DFT results

rev-vdW-DF2 run on Mo(cyclo[CCHCHCHCH])(CO)2(NO) adsorbed on Mo(110) (remark: this method missed its lab check; a ligand is bound by another atom than usual; some starts fell apart, so it may be short-lived) finished: formation energy (against Mo(s), CH4(g), H2O(g), NH3(g) and H2(g)) = 6.10 eV
r²SCAN+rVV10 run on fluorinated (111)-oriented slab of bixbyite In₂O₃ with 3.4 × 10¹⁴ fluorine atoms per cm², ligand transfer F* + SiHCl(CH3)2 → H* + SiFCl(CH3)2, which hands H to a top In atom (originally bonded to 3 O and 3 F), surface unit cell of 1.78 nm² finished: Bader charge of the reacting In atom at the transition state = 1.83 e, Bader charge of the reacting F atom at the transition state = -0.88 e, Bader charge of the reacting Si atom at the transition state = 2.96 e, Bader charge of the reacting H atom at the transition state = -0.51 e